Computed values

Task: estimate the rev-vdW-DF2 result for CdS₂Sn in P4mm, no. 99.
Answer: calculated band gap 0.00 eV

Task: estimate the MACE-MPA-0 (machine-learned potential) result for TaNbTe8 in P422.
Answer: bulk modulus 42 GPa

When Ni (bcc, Im-3m) is measured, the saturation moment per atom is 0.52 μB (film under 3.5 nm thick on GaAs(001)).
Task: estimate the DFT (r2SCAN) result for nickel in Im3̄m, no. 229.
Answer: magnetic moment 0.61 μB/atom

Q: What does DFT (PBE) give for Ga₃Y in Pm3̄m, no. 221 (at 10 GPa)?
A: The volume is 17.5 Å³/atom.